DFT results

Compound  System  Method  Remark  Result
amorphous Si₃N₄ surface terminated with 4.3 NH₂ and 4.3 NH per nm²  etch step (*N)2(*NH)SiF + HCl(g) → (*N)2SiClF···*NH2 (HCl adding across the Si-N back bond (to *NH)), at the Si that starts bonded to F at 1.61, N at 1.70, N at 1.78 and N at 1.82 Å, 1.16 nm² cell  rev-vdW-DF2//r²SCAN+rVV10  not checked against measurements; a proton is already shared or passed in the adsorbed state; one patch of a glass that a learned potential made; one site of one small amorphous model; the surface is metastable, as it has a lower form  E_ads of the reactant (negative if bound) -1.09 eV
[Fe(C₆H₅O₇)(OH)(H₂O)₂]²⁻ dianion in the aqueous phase  octahedral, quintet, ligand bound by 1 alcohol OH and 2 carboxyl O, protonated at coordinated alcohol O; ligand, in any protonation state: citrate  ωB97M-V/SMD//B3LYP-D4 with no outer waters  -  Wiberg bond order, Fe–carboxyl O (minimum) 0.16; max WBI(Fe–O_carboxyl) 0.17; Wiberg bond order between Fe and the ligand's alcohol OH 0.14; Wiberg index W_Fe–OH 0.35; smallest WBI between Fe and a coordinated water molecule 0.10; max. WBI(Fe–OH2) 0.13